First-principles data

* Zn(N(CH3)2)(C2H5) adsorbed on Mo(110): rev-vdW-DF2 (remark: this method missed its lab check) adsorbate binding energy (negative = attractive) -2.68 eV, E_form using solid Zn and CH4, NH3 and H2 gases as references 1.80 eV
* gaseous Cu(hfac), name: (hexafluoroacetylacetonato)copper: ωB97X-D3(BJ) distance from central Cu to ligand O 1.938 Å, ∠O–Cu–O 106 °